First-principles data

InFeSe₂ (indium iron selenide) (I4/mcm, no. 140); LDA (remark: doubtful); density 6.716 g/cm³; mean distance to the nearest neighbour 2.362 Å; lattice constant a 7.708 Å; lattice constant c 5.469 Å; mean distance from the Fe site to its 4 nearest neighbours 2.238 Å
Ti4SiPd (P-6m2); PET-OMat-S (machine-learned potential); elastic constant C44 39.63 GPa; Poisson's ratio (Hill average) 0.348; longitudinal speed of sound in a polycrystal 5.703 km/s; transverse speed of sound in a polycrystal 2.753 km/s; elastic Debye temperature 366.5 K
Ge₃Si (C2/m, no. 12), -1% equibiaxial strain in (001); PET-MAD-S 1.6 (machine-learned potential); volume 21.9 Å³/atom
SnSi₆C₇ (I-4m2, no. 119); GFN1-xTB (tight binding); volume 11.5 Å³/atom